| crystal | symmetry | case | theory | remark | surface formation energy [J m-2] |
|---|---|---|---|---|---|
| CuMg3Sc4 (111) surface | Im-3m | - | r²SCAN | - | 1.1 |
| C54 TiSi2 | Fddd | (101) surface | PBEsol | - | 2.2 |
| NiLaSb2 (001) surface | P4/nmm | spin-restricted | r2SCAN+rVV10 | - | 1.1 |
| ZnNi2Ce2 (101) surface | Immm | - | r²SCAN | - | 1.2 |
| Mg7NiO8 | P4/mmm | (001) surface | r2SCAN+U | - | 1.1 |
| AuSiP (01-12) surface | R3m | - | r2SCAN+rVV10 | may be polar | 1.2 |
| Hf2Mn3Ir | P63/mmc | (11-22) surface | r²SCAN | - | 2.2 |
| Ti6NbRh5 | Immm | (123) surface | r²SCAN | - | 2.1 |
| Mo3Cu2Se4 (110) surface | P-1 | - | r²SCAN | - | 0.3 |
| BaAg3Te3 | P63/m | (10-10) surface | r²SCAN | - | 0.3 |
| PbGeO3 | R-3 | (01-12) surface | r²SCAN | perhaps lowered by a distortion | 0.4 |
| famatinite Cu3SbS4 (111) surface | I-42m | - | r²SCAN | - | 0.3 |
| SnGeO4 | P-421m | (302) surface | r2SCAN+rVV10 | - | 1.5 |
| Sc5S6 | C2/m | (131) surface | r²SCAN | - | 0.6 |
| Mn4Ni15Sb | P4/mmm | (001) surface | r²SCAN | - | 1.6 |
| FeMn2Ge3 (221) surface | Cmmm | - | r²SCAN | - | 1.4 |
| Hf3Zr2Si4 | P41212 | (113) surface | r²SCAN | - | 2.1 |
| W2N3 | Cm | (130) surface | r2SCAN+rVV10 | - | 2.9 |
| Co3Zr2Si5 (101) surface | Ibam | - | r²SCAN | - | 1.7 |
| Mo3Ti3B4 (102) surface | Amm2 | - | r²SCAN | - | 3.2 |
| Be8Sn8SbAs12P3 | C2 | (221) surface | r²SCAN | may be polar | 0.9 |
| MgAl2GeN4 | Pmn21 | (210) surface | r2SCAN+rVV10 | - | 2.3 |
| SnHgAs2 (312) surface | I-42d | - | r2SCAN+rVV10 | - | 0.6 |
| TbHf2Co9 | R-3m | (10-11) surface | r²SCAN | - | 2.3 |
| W8Nb (5-1-43) surface | R-3 | - | r²SCAN | - | 3.6 |
| Ti4Tl2O9 (100) surface | C2/m | - | r2SCAN+rVV10 | - | 0.3 |
| AlCd2AgTe4 (110) surface | I-4 | - | r2SCAN+rVV10 | may be polar | 0.5 |
| Cd11InC12N24 (101) surface | C2/m | - | r²SCAN | - | 0.3 |
| Cu3PSe2S2 (010) surface | Pmn21 | - | r²SCAN | - | 0.3 |
| Mg4TeSe2S | Pmn21 | (100) surface | r²SCAN | - | 0.5 |
| ZrMnO3 (11-23) surface | R3c | - | r2SCAN+U | may be polar | 1.6 |
| GaZr (101) surface | Cmcm | - | r²SCAN | - | 1.7 |